rhombohedral GeTe, (112̄0) surface plane, 8.4-Å-thick slab / DFT (PBE) / surface energy 0.21 J/m²
RhCo₂ (P3̄m1), (101̄0) surface plane, 6.8-Å-thick slab / SevenNet-0 (machine-learned potential) / surface energy 2.27 J/m²
matlockite-type BaFI (P4/nmm), (100) surface, 4.6 Å film / DFT (PBEsol) / surface energy 0.24 J/m²
In4Sn (C2/m), (010) surface, 3.6 Å film / PET-OMAD-S (machine-learned potential) / surface energy 0.52 J/m²
4H-Ag, (101̄0) surface plane, 7.4-Å-thick slab / SCC-DFTB (tight binding) / surface energy 1.12 J/m² [expt.: Ag (Fm-3m): mean surface energy = 1.12 J/m² (polycrystal)]
MgIn2TiN4 (P-6m2), (11-20) surface, 5.3 Å film / PET-OMat-S (machine-learned potential) / surface energy 1.37 J/m²
Ca₂OsH₆ (Fm3̄m), (111) surface plane, 8.3-Å-thick slab / r2SCAN meta-GGA (remark: doubtful: it includes the strain energy of another functional's geometry) / surface energy 0.60 J/m²
CoNiAl2 (P4/mmm), (110) surface, 6.0 Å film / CHGNet 0.3.0 (machine-learned potential) / surface energy 1.29 J/m²
TiVMnCo (P4mm), (110) surface plane, 6.2-Å-thick slab / DFT (PBE) / surface energy 2.43 J/m²
Li₂F (P3̄m1), (112̄0) surface plane, 5.8-Å-thick slab / RPBE (remark: doubtful: it includes the strain energy of another functional's geometry) / surface energy 0.35 J/m²
GeSi₂N₄ (P2₁/m), (010) surface plane, 4.4-Å-thick slab / DFT (PBE) (remark: doubtful: it includes the strain energy of another functional's geometry) / surface energy 2.51 J/m²
NiCu₂ (Fm3̄m), (111) surface plane, 9.5-Å-thick slab / WC (remark: doubtful: it includes the strain energy of another functional's geometry) / surface energy 1.21 J/m²
CrB-type BaPb (Cmcm), (001) surface plane, 9.6-Å-thick slab / DFT (PBEsol) / surface energy 0.56 J/m²
WMoGe₂Si₂ (C2/m), (110) surface plane, 9.0-Å-thick slab / DFT (PBEsol) / surface energy 2.07 J/m²
TiWO₅ (Pmn2₁), (100) surface plane, 7.6-Å-thick slab / r2SCAN meta-GGA (remark: doubtful: it includes the strain energy of another functional's geometry) / surface energy 0.59 J/m²
TiW₂CN₂ (P6̄m2), (112̄0) surface plane, 5.7-Å-thick slab / PET-MAD-S 1.6 (machine-learned potential) / surface energy 3.33 J/m²